Relaxed structures from a DFT study of interstitial Li at the As core of the 90° Shockley partial in BAs (F-43m)

They can include metastable forms and reference structures, such as a clean host or a free molecule. Learned potentials proposed many of the starting structures, and made any amorphous part.

The defect in the dipole's cell (As288B288Li, net moment 1 μB), relaxed in r2SCAN:
577
Lattice="16.5858 -16.6472 0.0114 18.557 16.6472 -0.0169 0 0 13.5337" pbc="T T T"
As 17.339 -14.205 0.03
B 19.248 -13.494 0.027
As 13.299 -11.441 0.024
As 19.16 -11.423 0.018
B 15.249 -10.735 0.021
B 21.075 -10.702 0.012
As 9.28 -8.672 0.021
As 15.209 -8.654 0.015
As 21.044 -8.649 0.008
B 11.258 -7.961 0.004
B 17.167 -7.964 0.014
As 17.182 -5.888 0.013
As 22.989 -5.916 0.002
B 24.934 -5.261 0.017
B 7.255 -5.168 0.011
B 13.266 -5.174 0.009
B 19.145 -5.202 0.009
As 24.964 -3.211 0.022
As 30.646 -3.226 -0.001
As 7.191 -3.076 0.004
As 13.342 -3.087 0.01
As 19.225 -3.128 0.009
B 3.217 -2.429 0.028
B 15.356 -2.415 0.01
B 21.195 -2.447 0
As 32.371 -0.378 -0.006
As 15.571 -0.34 0.023
B 1.003 0.354 0.045
B 17.555 0.351 0.006
As 17.788 2.423 0.01
As 30.016 2.364 0.038
As 6.494 2.488 0.007
As 12.063 2.554 0.023
B 25.802 3.008 0.044
B 19.776 3.118 0.008
B 31.952 3.129 0.015
B 13.999 3.178 0.009
As 25.842 5.128 0.013
As 14.075 5.228 0.008
As 19.883 5.193 0.008
B 16.018 5.904 0.006
B 21.865 5.877 0.011
B 27.831 5.851 0.019
As 10.252 7.978 -0.009
As 16.051 7.964 0.006
As 21.901 7.963 0.007
B 12.192 8.637 0.011
B 17.992 8.661 0.004
B 23.87 8.657 0.012
As 12.184 10.675 0.025
As 17.976 10.731 0.004
As 23.857 10.754 0.004
B 14.106 11.373 -0.004
B 19.913 11.433 0.004
As 19.84 13.508 0.006
B 15.947 14.177 -0.002
B 26.907 -2.593 0.091
As 2.999 -0.338 0.073
B 6.745 0.393 0.079
B 11.604 0.57 0.297
As 27.203 -0.6 0.367
B 9.952 0.565 0.992
As 9.328 2.541 1.526
B 10.281 -5.123 1.65
As 10.305 -3.005 1.59
As 29.482 -0.557 1.556
B 7.366 5.968 1.642
As 14.417 -14.217 1.718
B 16.342 -13.5 1.718
As 16.244 -11.428 1.711
As 22.044 -11.397 1.693
B 12.26 -10.781 1.709
B 18.179 -10.73 1.708
As 12.239 -8.67 1.701
As 18.142 -8.659 1.704
As 23.934 -8.65 1.677
B 8.287 -7.96 1.711
B 14.215 -7.968 1.707
B 20.083 -7.962 1.701
B 25.876 -8.004 1.694
As 25.874 -5.976 1.702
As 14.232 -5.873 1.707
As 20.097 -5.898 1.7
As 8.29 -5.835 1.698
B 27.806 -5.324 1.746
B 16.215 -5.194 1.705
B 22.046 -5.219 1.695
As 22.111 -3.152 1.695
As 4.245 -3.102 1.72
As 16.295 -3.114 1.708
B 29.702 -2.583 1.697
B 24.063 -2.494 1.708
B 6.2 -2.364 1.731
B 12.387 -2.353 1.683
B 18.284 -2.427 1.701
As 18.473 -0.353 1.696
As 24.222 -0.41 1.674
B 20.47 0.339 1.674
B 33.238 0.344 1.697
B 14.693 0.365 1.726
As 14.897 2.441 1.702
As 20.734 2.409 1.693
As 3.646 2.454 1.711
B 28.87 2.98 1.709
B 16.858 3.127 1.702
B 22.769 3.076 1.696
B 5.522 3.195 1.69
B 11.178 3.306 1.684
As 28.83 5.118 1.7
As 16.961 5.198 1.698
As 22.851 5.166 1.698
As 11.204 5.309 1.691
B 24.853 5.833 1.715
B 13.141 5.936 1.697
B 18.922 5.893 1.698
As 13.158 7.971 1.703
As 18.962 7.968 1.697
As 24.875 7.955 1.701
B 15.089 8.658 1.698
B 20.92 8.664 1.697
As 15.072 10.712 1.699
As 20.908 10.747 1.697
B 16.993 11.419 1.695
B 22.862 11.458 1.697
As 16.921 13.486 1.692
B 18.831 14.199 1.696
As 18.624 16.29 1.706
As 27.801 -3.299 1.784
As 12.728 -0.282 1.768
B 3.971 0.376 1.774
As 26.732 2.304 1.769
As 6.037 -0.265 1.871
B 26.187 0.273 1.889
As 9.846 -0.237 3.028
B 8.352 3.277 3.248
B 9.406 -2.298 3.291
B 30.239 0.303 3.335
As 8.332 5.299 3.312
As 17.338 -14.205 3.409
B 19.247 -13.491 3.409
As 13.286 -11.45 3.398
As 19.157 -11.426 3.399
B 15.241 -10.743 3.399
B 21.076 -10.72 3.392
As 9.279 -8.68 3.397
As 15.207 -8.661 3.396
As 21.041 -8.665 3.39
B 11.251 -7.952 3.387
B 17.165 -7.969 3.395
B 22.971 -7.981 3.376
As 17.182 -5.893 3.394
As 22.973 -5.942 3.385
As 11.258 -5.832 3.369
B 24.914 -5.317 3.387
B 13.254 -5.159 3.399
B 19.143 -5.203 3.391
B 7.307 -5.108 3.398
As 24.927 -3.297 3.391
As 30.637 -3.207 3.412
As 13.31 -3.063 3.407
As 19.223 -3.131 3.389
As 7.298 -2.971 3.394
B 3.197 -2.433 3.404
B 15.34 -2.407 3.404
B 21.186 -2.447 3.385
As 21.349 -0.372 3.374
As 32.28 -0.385 3.355
As 2.974 -0.341 3.42
As 15.549 -0.334 3.441
B 23.306 0.295 3.353
B 0.997 0.355 3.4
B 11.789 0.396 3.442
B 17.556 0.352 3.411
As 17.791 2.425 3.393
As 23.707 2.357 3.412
As 29.968 2.378 3.38
As 12.025 2.482 3.372
As 6.472 2.557 3.395
B 13.974 3.142 3.391
B 19.782 3.117 3.386
B 31.929 3.116 3.382
As 25.839 5.125 3.427
As 14.062 5.208 3.388
As 19.888 5.195 3.387
B 27.835 5.84 3.393
B 16.009 5.892 3.389
B 21.874 5.881 3.386
B 10.252 5.969 3.375
As 10.252 7.992 3.386
As 16.045 7.957 3.388
As 21.91 7.972 3.386
B 12.195 8.637 3.398
B 17.986 8.656 3.388
B 23.886 8.674 3.388
As 12.188 10.667 3.416
As 17.97 10.728 3.387
As 23.885 10.786 3.384
B 14.1 11.385 3.397
B 19.906 11.428 3.386
As 19.829 13.503 3.385
B 15.937 14.18 3.382
B 26.827 -2.597 3.484
B 25.806 3.005 3.467
As 26.519 -0.591 3.743
B 6.927 0.562 3.696
B 8.571 0.557 4.403
As 24.236 -0.564 4.946
As 9.19 2.522 4.927
As 10.292 -3.004 5.041
B 7.373 5.954 5.029
As 14.399 -14.221 5.093
B 16.332 -13.508 5.098
As 16.239 -11.434 5.092
As 22.041 -11.39 5.091
B 12.283 -10.748 5.088
B 18.175 -10.735 5.091
As 12.255 -8.653 5.078
As 18.136 -8.665 5.087
As 23.937 -8.654 5.064
B 8.286 -7.963 5.087
B 14.224 -7.959 5.086
B 20.076 -7.972 5.082
B 25.873 -7.989 5.085
As 25.871 -5.96 5.093
As 14.24 -5.872 5.083
As 20.087 -5.912 5.082
As 8.29 -5.841 5.085
B 27.806 -5.308 5.115
B 16.221 -5.193 5.085
B 22.031 -5.242 5.076
B 10.275 -5.124 5.066
As 27.791 -3.278 5.144
As 22.082 -3.191 5.076
As 4.224 -3.121 5.086
As 16.305 -3.117 5.086
B 24.023 -2.578 5.071
B 29.654 -2.505 5.093
B 6.158 -2.368 5.083
B 18.292 -2.426 5.083
B 12.338 -2.347 5.12
As 18.488 -0.352 5.091
As 29.465 -0.413 5.075
B 20.465 0.345 5.072
B 33.215 0.342 5.064
B 3.849 0.371 5.123
B 14.575 0.372 5.146
As 26.977 2.341 5.144
As 14.882 2.44 5.091
As 20.722 2.416 5.081
As 3.641 2.46 5.09
B 16.854 3.122 5.083
B 22.738 3.096 5.078
B 28.948 3.084 5.092
B 5.525 3.214 5.092
B 11.128 3.177 5.059
As 11.176 5.236 5.062
As 16.959 5.197 5.081
As 22.841 5.179 5.081
As 28.88 5.172 5.075
B 13.12 5.9 5.08
B 18.923 5.889 5.079
B 24.84 5.858 5.093
As 13.146 7.949 5.086
As 18.961 7.964 5.079
As 24.869 7.966 5.083
B 15.083 8.641 5.08
B 20.919 8.658 5.078
As 15.07 10.698 5.081
As 20.904 10.74 5.076
B 16.99 11.419 5.078
B 22.855 11.444 5.075
As 16.921 13.491 5.077
B 18.835 14.2 5.077
As 18.629 16.291 5.07
As 5.801 -0.286 5.174
As 12.496 -0.258 5.242
B 27.499 0.297 5.276
As 8.677 -0.266 6.406
B 9.136 -2.328 6.665
As 21.414 -0.378 6.733
B 23.451 0.298 6.705
As 23.731 2.365 6.739
B 8.348 3.257 6.66
As 8.324 5.283 6.716
As 17.335 -14.206 6.792
B 19.246 -13.496 6.791
As 13.298 -11.442 6.779
As 19.158 -11.425 6.784
B 15.248 -10.736 6.785
B 21.073 -10.705 6.778
As 9.281 -8.671 6.778
As 15.209 -8.654 6.78
As 21.042 -8.653 6.775
B 11.258 -7.96 6.766
B 17.166 -7.965 6.78
B 22.976 -7.969 6.759
As 11.273 -5.852 6.75
As 17.182 -5.889 6.779
As 22.983 -5.924 6.768
B 24.924 -5.273 6.784
B 7.255 -5.168 6.776
B 13.266 -5.174 6.775
B 19.145 -5.202 6.776
As 24.955 -3.231 6.787
As 30.634 -3.212 6.774
As 7.191 -3.076 6.77
As 13.343 -3.087 6.776
As 19.224 -3.129 6.776
B 26.886 -2.601 6.85
B 3.215 -2.429 6.792
B 15.357 -2.415 6.776
B 21.195 -2.449 6.767
As 32.338 -0.377 6.768
As 2.993 -0.338 6.834
As 15.572 -0.34 6.79
B 30.384 0.287 6.762
B 0.993 0.354 6.803
B 6.745 0.393 6.845
B 17.556 0.351 6.773
As 17.788 2.423 6.776
As 30.012 2.362 6.767
As 6.494 2.488 6.774
As 12.063 2.554 6.79
B 25.802 3.013 6.771
B 19.776 3.118 6.772
B 31.948 3.128 6.779
B 13.999 3.178 6.776
As 25.842 5.131 6.773
As 14.075 5.228 6.775
As 19.883 5.193 6.772
B 10.25 5.947 6.751
B 16.017 5.905 6.772
B 21.865 5.877 6.771
B 27.831 5.854 6.751
As 10.251 7.978 6.759
As 16.05 7.965 6.773
As 21.901 7.963 6.772
B 12.191 8.638 6.777
B 17.991 8.662 6.77
B 23.87 8.658 6.773
As 12.182 10.675 6.791
As 17.974 10.733 6.77
As 23.857 10.754 6.769
B 14.1 11.382 6.766
B 19.912 11.433 6.769
As 19.838 13.509 6.771
B 15.937 14.181 6.766
As 27.114 -0.605 7.065
B 11.604 0.57 7.064
B 9.952 0.565 7.759
As 9.328 2.541 8.293
As 23.933 -8.65 8.445
B 10.282 -5.122 8.415
As 10.305 -3.004 8.357
B 12.388 -2.353 8.45
As 29.45 -0.526 8.402
As 24.218 -0.417 8.447
B 20.474 0.339 8.441
B 28.92 2.964 8.433
As 28.859 5.155 8.422
B 7.365 5.967 8.409
As 14.422 -14.217 8.478
B 16.345 -13.499 8.483
As 16.245 -11.427 8.476
As 22.044 -11.398 8.46
B 12.286 -10.769 8.472
B 18.18 -10.729 8.474
As 12.246 -8.66 8.465
As 18.142 -8.658 8.47
B 8.287 -7.959 8.47
B 14.221 -7.963 8.473
B 20.083 -7.962 8.467
B 25.875 -8.004 8.462
As 25.873 -5.976 8.469
As 14.234 -5.87 8.473
As 20.097 -5.898 8.467
As 8.29 -5.833 8.463
B 27.803 -5.32 8.509
B 16.217 -5.192 8.472
B 22.045 -5.221 8.462
As 27.802 -3.295 8.54
As 22.111 -3.154 8.463
As 4.244 -3.102 8.486
As 16.296 -3.113 8.475
B 29.697 -2.556 8.474
B 24.063 -2.499 8.473
B 6.2 -2.364 8.497
B 18.285 -2.427 8.468
As 18.475 -0.353 8.462
As 12.728 -0.282 8.535
B 33.243 0.343 8.461
B 3.968 0.375 8.538
B 14.693 0.365 8.493
As 26.693 2.264 8.486
As 14.897 2.441 8.47
As 20.733 2.409 8.458
As 3.645 2.454 8.476
B 16.859 3.127 8.468
B 22.768 3.077 8.454
B 5.521 3.194 8.456
B 11.178 3.307 8.451
As 16.961 5.198 8.464
As 22.845 5.167 8.459
As 11.204 5.31 8.459
B 24.843 5.842 8.463
B 13.141 5.937 8.464
B 18.923 5.893 8.463
As 13.158 7.973 8.469
As 18.962 7.968 8.463
As 24.872 7.962 8.465
B 15.088 8.659 8.464
B 20.921 8.664 8.462
As 15.071 10.714 8.464
As 20.908 10.747 8.463
B 16.993 11.42 8.461
B 22.862 11.458 8.463
As 16.92 13.488 8.457
B 18.831 14.2 8.46
As 18.625 16.291 8.467
As 6.036 -0.266 8.636
B 26.177 0.248 8.641
As 9.846 -0.237 9.795
B 8.351 3.278 10.015
B 22.973 -7.979 10.143
As 11.26 -5.829 10.136
B 9.406 -2.298 10.058
As 21.351 -0.372 10.143
As 32.327 -0.38 10.142
B 23.306 0.288 10.127
B 30.333 0.283 10.111
As 30.03 2.349 10.149
As 12.025 2.482 10.139
As 8.332 5.299 10.079
B 10.252 5.97 10.143
As 17.341 -14.204 10.175
B 19.249 -13.49 10.176
As 13.298 -11.445 10.166
As 19.158 -11.424 10.166
B 15.249 -10.738 10.167
B 21.077 -10.719 10.159
As 9.281 -8.659 10.165
As 15.211 -8.657 10.164
As 21.042 -8.663 10.157
B 17.168 -7.966 10.162
B 11.258 -7.948 10.154
As 17.184 -5.891 10.161
As 22.975 -5.939 10.152
B 24.916 -5.31 10.155
B 13.256 -5.158 10.166
B 19.145 -5.202 10.159
B 7.307 -5.108 10.165
As 24.934 -3.288 10.16
As 30.644 -3.205 10.172
As 13.31 -3.062 10.174
As 19.224 -3.13 10.157
As 7.298 -2.971 10.16
B 26.843 -2.606 10.244
B 3.199 -2.433 10.17
B 15.341 -2.407 10.171
B 21.188 -2.446 10.153
As 2.976 -0.34 10.185
As 15.55 -0.333 10.208
B 1.002 0.356 10.164
B 11.789 0.396 10.209
B 17.558 0.352 10.177
As 17.792 2.425 10.16
As 23.685 2.352 10.178
As 6.471 2.557 10.162
B 25.759 2.977 10.224
B 13.974 3.143 10.158
B 19.784 3.117 10.153
B 31.96 3.126 10.152
Li 27.848 3.699 10.161
As 14.062 5.209 10.155
As 19.888 5.195 10.153
As 25.797 5.151 10.192
B 16.01 5.892 10.155
B 21.873 5.881 10.153
B 27.844 5.88 10.159
As 10.252 7.994 10.153
As 16.045 7.956 10.154
As 21.909 7.973 10.152
B 12.195 8.64 10.164
B 17.987 8.656 10.154
B 23.885 8.675 10.155
As 12.189 10.672 10.179
As 17.971 10.727 10.153
As 23.885 10.787 10.151
B 14.104 11.387 10.163
B 19.907 11.428 10.153
As 19.83 13.503 10.15
B 15.946 14.181 10.151
As 26.607 -0.604 10.482
B 6.926 0.562 10.462
B 8.57 0.557 11.17
As 24.253 -0.545 11.722
As 9.19 2.522 11.694
As 23.939 -8.651 11.831
As 12.259 -8.647 11.849
B 20.078 -7.97 11.849
As 20.09 -5.909 11.85
B 22.034 -5.237 11.843
B 10.275 -5.124 11.834
As 22.089 -3.186 11.844
As 10.292 -3.004 11.808
B 24.029 -2.56 11.839
B 18.292 -2.426 11.85
As 29.521 -0.415 11.828
B 20.466 0.344 11.841
B 33.26 0.343 11.836
B 11.128 3.177 11.826
As 11.176 5.236 11.829
As 16.959 5.197 11.848
B 13.12 5.901 11.846
B 18.923 5.888 11.846
B 7.373 5.956 11.797
As 18.961 7.964 11.845
B 15.084 8.639 11.846
B 20.919 8.657 11.846
As 15.074 10.694 11.845
As 20.904 10.74 11.843
B 16.994 11.416 11.845
B 22.855 11.444 11.843
As 16.928 13.487 11.842
B 18.842 14.2 11.845
As 18.654 16.293 11.844
As 14.415 -14.221 11.868
B 16.341 -13.504 11.868
As 16.243 -11.431 11.862
As 22.041 -11.388 11.858
B 12.305 -10.741 11.859
B 18.178 -10.733 11.859
As 18.139 -8.662 11.855
B 8.285 -7.963 11.862
B 14.228 -7.956 11.854
B 25.875 -7.985 11.852
As 25.874 -5.954 11.859
As 14.241 -5.87 11.851
As 8.289 -5.84 11.854
B 27.811 -5.306 11.882
B 16.222 -5.192 11.852
As 27.804 -3.275 11.91
As 4.224 -3.121 11.854
As 16.305 -3.116 11.853
B 29.671 -2.511 11.855
B 6.159 -2.368 11.851
B 12.339 -2.347 11.888
As 18.488 -0.352 11.858
As 5.801 -0.286 11.941
B 3.849 0.371 11.891
B 14.576 0.372 11.913
As 14.882 2.44 11.858
As 20.721 2.415 11.85
As 3.642 2.461 11.858
B 16.855 3.122 11.85
B 22.739 3.097 11.854
B 28.981 3.066 11.9
B 5.525 3.214 11.859
As 22.835 5.18 11.852
As 28.902 5.199 11.885
B 24.83 5.863 11.878
As 13.147 7.951 11.852
As 24.866 7.971 11.854
As 12.496 -0.258 12.009
B 27.562 0.272 12.044
As 26.964 2.291 11.964
As 8.677 -0.266 13.173
B 9.136 -2.328 13.432
B 8.348 3.257 13.427
B 22.98 -7.963 13.526
As 11.272 -5.853 13.519
As 21.411 -0.376 13.505
B 23.441 0.296 13.471
B 30.426 0.293 13.502
As 23.731 2.364 13.517
As 8.324 5.284 13.483
B 10.251 5.947 13.518
